First-principles data

amorphous Si3N4 with 4.3 NH2 and 4.3 NH per nm² versus amorphous SiO2 with 4.1 OH per nm², initial uptake of MoCl5 after the inhibitor bis(dimethylamino)dimethylsilane (100 Pa; a layer with a one-molecule gap in each cell wherever it stays), precursor at 10 Pa | transition-state theory on optB88-vdW//r²SCAN+rVV10 (no better than guessing on published processes) (remark: r2SCAN+rVV10 missed its lab check on sticking probabilities; first steps on ideal surfaces, not a film's selectivity; one patch of a glass that a learned potential made; the slab has a lower form; this approach missed its lab check on selectivity) | difference in log10 uptake rate between Si3N4 and SiO2 (250 °C, first minus second): 4.1